We ran transition-state theory on rev-vdW-DF2//r2SCAN+rVV10 on the reaction O-AlMe(OH)* + H2O → O-Al(OH)2* + CH4 (co-reactant's ligand exchange; following O-H* + AlMe3 → O-AlMe2* + CH4 and then O-AlMe2* + H2O → O-AlMe(OH)* + CH4; the grafted Al is bonded to one O and one OH of the surface) on (101)-oriented alpha-cristobalite SiO2 with a silanol number of 4.9 OH/nm2 (all single silanols) (lateral cell size 1.63 nm²) (remark: r2SCAN+rVV10 missed its lab check on barriers) and found that its log10 of the rate of crossing the barrier in s⁻¹ (from the gas at 1 Torr, per free site, 200 °C) is -1.0, its log10 of the rate of crossing the barrier in s⁻¹ (from the gas at 1 Torr, per free site, 300 °C) is -0.6, its log10 of the rate of crossing the barrier in s⁻¹ (from the gas at 1 Torr, per free site, 400 °C) is -0.3, its log10 of the rate constant of crossing the barrier in s⁻¹ (from the adsorbed state, 100 °C) is -2.9, its log10 of the rate constant of crossing the barrier in s⁻¹ (from the adsorbed state, 200 °C) is 0.4 and its log10 of the rate constant of crossing the barrier in s⁻¹ (from the adsorbed state, 300 °C) is 2.5. When the reaction Si2H6(g) → SiH3* + SiH3* (dissociative adsorption; the two halves go to the two atoms of one dimer) at whichever two nearby dimer atoms give the lowest path (bare Ge and bare Ge) on bare Ge(001)-(2×1) surface, biaxial strain −3.0% (lateral cell area of 2.41 nm²) is calculated with transition-state theory on HSE06-D3(BJ)//r2SCAN+rVV10 (remark: r2SCAN+rVV10 missed its lab check on barriers; a lower path may exist), the log10 of the rate of crossing the barrier in s⁻¹ (from the gas at 1 Torr, per free site, 300 °C) is -1.2, the log10 of the rate of crossing the barrier in s⁻¹ (from the gas at 1 Torr, per free site, 400 °C) is -0.7, the log10 of the rate of crossing the barrier in s⁻¹ (from the gas at 1 Torr, per free site, 500 °C) is -0.3, the log10 of the rate constant of crossing the barrier in s⁻¹ (from the adsorbed state, 300 °C) is 3.3, the log10 of the rate constant of crossing the barrier in s⁻¹ (from the adsorbed state, 400 °C) is 4.6 and the log10 of the rate constant of crossing the barrier in s⁻¹ (from the adsorbed state, 500 °C) is 5.6. We ran transition-state theory on rev-vdW-DF2//r2SCAN+rVV10 on the etch step (*Si)(*SiH)2Si• + BCl3(g) → (*Si)(*SiH)2SiCl + BCl2(g) (the dangling bond taking Cl from BCl3) on (110) surface of silicon with every outermost atom terminated by a single hydrogen atom (1.25 nm² slab model) (remark: r2SCAN+rVV10 missed its lab check on barriers; semilocal DFT tends to lower or remove radicals' barriers; the products lie above the transition state) and found that its log10 of the rate of crossing the barrier in s⁻¹ (from the gas at 1 Torr, per free site, 25 °C) is -9.3, its log10 of the rate of crossing the barrier in s⁻¹ (from the gas at 1 Torr, per free site, 250 °C) is -4.3, its log10 of the rate of crossing the barrier in s⁻¹ (from the gas at 1 Torr, per free site, 600 °C) is -1.5, its log10 of the rate constant of crossing the barrier in s⁻¹ (from the adsorbed state, 25 °C) is -3.2, its log10 of the rate constant of crossing the barrier in s⁻¹ (from the adsorbed state, 250 °C) is 3.6 and its log10 of the rate constant of crossing the barrier in s⁻¹ (from the adsorbed state, 600 °C) is 7.2.